Calculated properties

clean (0001) face of Al<sub>2</sub>O<sub>3</sub> in the alpha phase, surface Al atom (bonded to 5 O; 0.7 Å below the adsorbate-free surface's top heavy atom) beside reacted SiF2 (split into Si (on O) and 2 × F (on Al)), coverage 0.73 per nm² by PBEsol ΔSCF on r2SCAN+rVV10 geometries (remark: its lab check passed, but had no case like this; other products may be lower) → Al 2p3/2 chemical shift referenced to the substrate's own Al 2p3/2 line 0.10 eV
bare RuAl(110) surface, surface Al atom (bonded to 6 Ru and 3 Al, and to Cl of the adsorbate; level with the adsorbate-free surface's top heavy atom) beside reacted AlCl3 (split into AlCl2 (on Ru) and Cl (on Al and Ru)), coverage 1.00 per nm² by PBEsol ΔSCF on r2SCAN+rVV10 geometries (remark: its lab check passed, but had no case like this; other products may be lower) → Al 2p3/2 chemical shift referenced to the substrate's own Al 2p3/2 line 0.82 eV